Calculated properties

1. CoNi2Pd in P4/mmm: BEEF-vdW net magnetic moment μ 0.84 μB per atom
2. ZrMo2Si3C6 in P3m1, #156: PET-OMat-S (machine-learned potential) volume per atom 12.2 Å³/atom